First-principles data

With ωB97M-V without VV10//ωB97X-D3(BJ), we obtain for gaseous GaH(NEtMe) (name: (ethylmethylamido)hydridogallium) (remark: not checked against measurements) a mean static electronic polarisability of 12.5 Å³.

With ωB97M-V without VV10//ωB97X-D3(BJ), we obtain for gaseous RuClBr2 (name: dibromochlororuthenium) (remark: not checked against measurements) a mean static electronic polarisability of 15.3 Å³.

With ωB97M-V without VV10//ωB97X-D3(BJ), we obtain for gaseous Se(OH)(OMe) (name: hydroxo(methoxo)selenium) (remark: not checked against measurements) a mean static electronic polarisability of 7.60 Å³.

With ωB97M-V without VV10//ωB97X-D3(BJ), we obtain for gaseous Re(OH)4 (name: tetrahydroxorhenium) (remark: not checked against measurements) a mean static electronic polarisability of 9.49 Å³.

With ωB97M-V without VV10//ωB97X-D3(BJ), we obtain for gaseous SiClI2 (name: chlorodiiodosilyl radical) (remark: not checked against measurements) a mean static electronic polarisability of 17.1 Å³.

With ωB97M-V without VV10//ωB97X-D3(BJ), we obtain for gaseous HCOCl (name: formyl chloride) (remark: not checked against measurements) a mean static electronic polarisability of 4.75 Å³.

Calculations on gaseous Ti(NEtMe)3 (name: tris(ethylmethylamido)titanium) with ωB97M-V without VV10//ωB97X-D3(BJ) (remark: not checked against measurements) yield a mean static electronic polarisability of 27.4 Å³.

With ωB97M-V without VV10//ωB97X-D3(BJ), we obtain for gaseous HfCp2Br (name: bromobis(cyclopentadienyl)hafnium) (remark: not checked against measurements) a mean static electronic polarisability of 23.8 Å³.